## amorphous InGaZnO4, Zn atom (bonded to 4 O; 3.55 Å from the defect) at an O vacancy holding one H (charge -1; as H on metal; the missing O was bonded to 2 Ga and 1 Zn; nearest metals In at 2.0 Å, In at 2.1 Å, In at 2.4 Å, Ga at 2.8 Å and Ga at 3.5 Å)
r2SCAN meta-GGA results
remark: not checked against measurements; a learned potential made the glass; it may ionize in a larger cell; metals trap two of the electrons, and in HSE06 such forms are almost never as stable as charge +1; without the cell's charged background, about 0.2 eV higher per unit of positive charge; with the core hole its sign may differ
initial-state Zn 1s binding-energy shift (relative to its element's mean in the defect-free film): 0.40 eV
initial-state Zn 1s binding-energy shift (relative to the same atom without the defect): -0.06 eV